Calculated properties

r2SCAN on r2SCAN+rVV10 geometries run on 2H-WSe2:Sn (P63/mmc, [Sn] = 6.7×10²⁰ cm⁻³, 4.17% of W sites), bulk layered crystal, periodic array of neutral dopants, at the undoped r2SCAN+rVV10 lattice, site symmetry -6m2, no spin-orbit coupling (remark: not checked against measurements; another form is close in energy, and other methods may prefer it) finished: energy of the electron valley a fraction 0.25 from K toward H, referenced to the CBM, undoped host = 0.255 eV, change on doping in the energy of the conduction valley at 0.25 of the way from K to H relative to the band edge = -0.036 eV, energy separation of the K valence valley below the VBM in the pristine host = 0.225 eV
LAK on r2SCAN+rVV10 geometries run on 2H-WSe2 (P63/mmc) with S on 1% of the Se sites (3.2×10²⁰ cm⁻³), bulk layered crystal, periodic array of neutral dopants, at the undoped r2SCAN+rVV10 lattice, no spin-orbit coupling (remark: not checked against measurements) finished: energy of the electron valley a fraction 0.25 from K toward H, referenced to the CBM, undoped host = 0.260 eV, change on doping in the energy of the conduction valley at 0.25 of the way from K to H relative to the band edge = -0.006 eV, energy separation of the K valence valley below the VBM in the pristine host = 0.223 eV, change on doping in the depth of the valence valley at K below the valence band edge = 0.007 eV
LAK on r2SCAN+rVV10 geometries run on 2H-MoSe2 (P63/mmc) with F on 1% of the Se sites (3.2×10²⁰ cm⁻³), bulk layered crystal, periodic array of neutral dopants, at the undoped r2SCAN+rVV10 lattice, site symmetry m, no spin-orbit coupling (remark: not checked against measurements; another form is close in energy, and other methods may prefer it) finished: energy of the electron valley a fraction 0.25 from K toward H, referenced to the CBM, undoped host = 0.172 eV, change on doping in the energy of the conduction valley at 0.25 of the way from K to H relative to the band edge = -0.025 eV, energy separation of the K valence valley below the VBM in the pristine host = 0.313 eV, change on doping in the depth of the valence valley at K below the valence band edge = 0.002 eV
TASK on r2SCAN+rVV10 geometries run on 2H-MoSe2:Hf (P63/mmc, [Hf] = 6.7×10²⁰ cm⁻³, 4.17% of Mo sites), bulk layered crystal, periodic array of neutral dopants, at the undoped r2SCAN+rVV10 lattice, no spin-orbit coupling (remark: not checked against measurements; its carriers are neither clearly free nor bound) finished: energy of the electron valley a fraction 0.25 from K toward H, referenced to the CBM, undoped host = 0.032 eV, change on doping in the energy of the conduction valley at 0.25 of the way from K to H relative to the band edge = 0.018 eV, energy separation of the K valence valley below the VBM in the pristine host = 0.330 eV